Computed values

Calculations on the (210) surface of Mg4MnTe4Se (I-4) (ending in Mg over Mg2MnTe4Se, from the bulk band edges) with r2SCAN+rVV10 yield a CBM depth below vacuum of 3.34 eV.